We ran hybrid DFT (HSE06) on AlCuIrZr in F4̄3m, #216 and found that its density of states within about 0.4 eV of the Fermi level is 0.511 states/eV per atom.

We ran r2SCAN+D3(BJ) on lithium replacing platinum (site 2 of 2) in D022 Pt₃V in I4/mmm, #139 (substituted fraction x = 1/24) and found that its density of states within about 0.4 eV of the Fermi level is 0.804 states/eV per atom, its spin polarisation near the Fermi level is 38.15 %, its net spin moment of the cell is 8.276 μB and its largest spin moment on one atom is 1.416 μB.

When Ir substituting for Pt (next to 6 Pt and 6 Rh) in Rh5Pt7 in C2/m (1 in 21) is calculated with hybrid DFT (HSE06), the density of states within about 0.4 eV of the Fermi level is 1.106 states/eV per atom.

We ran DFT (PBEsol) on VTi₇C₄ in R3m, #160 and found that its density of states within about 0.4 eV of the Fermi level is 0.624 states/eV per atom.

We ran DFT (r2SCAN) on lithium replacing copper in CuRh₂Nb in P4/mmm, #123 (substituted fraction x = 1/8) and found that its density of states within about 0.4 eV of the Fermi level is 0.290 states/eV per atom.

When Al substituting for In (12-fold site) in YAgIn5 in P4/mmm (3.33% Al) is calculated with optPBE-vdW, the density of states within about 0.4 eV of the Fermi level is 0.420 states/eV per atom.

When palladium replacing iron (next to 2 Fe and 6 Si) in Fe₂Si in P3̄m1, #164 (substituted fraction x = 1/24) is calculated with DFT (r2SCAN) (remark: doubtful), the density of states within about 0.4 eV of the Fermi level is 0.434 states/eV per atom, the spin polarisation near the Fermi level is 8.02 %, the net spin moment of the cell is 28.3 μB and the largest spin moment on one atom is 2.810 μB.

We ran r2SCAN+D4 on a neutral oxygen vacancy (3-fold site) in Cu₂BaO₃ in Cmmm, #65 (simulation box of 36 atoms) and found that its density of states within about 0.4 eV of the Fermi level is 0.263 states/eV per atom.

We ran SG4 on bismuth replacing silicon (next to 3 Co, 5 Hf and 1 Si) in CoHf₂Si₂ in C2/m, #12 (substituted fraction x = 1/12) and found that its density of states within about 0.4 eV of the Fermi level is 0.579 states/eV per atom.

When Pd₈Si₂S in P1̄, #2 is calculated with BLYP, the density of states within about 0.4 eV of the Fermi level is 0.408 states/eV per atom.

We ran r2SCAN+D3(BJ)-ATM on a neutral aluminum vacancy (6-fold site) in Al₆Ru₅ in C2/m, #12 (simulation box of 33 atoms) and found that its density of states within about 0.4 eV of the Fermi level is 0.709 states/eV per atom.

When neutral palladium on the lanthanum site (next to 8 Cu and 4 Pd) in Cu₃PdLa₂ in Fmmm, #69 (simulation box of 36 atoms) is calculated with DFT (PBEsol), the density of states within about 0.4 eV of the Fermi level is 0.590 states/eV per atom.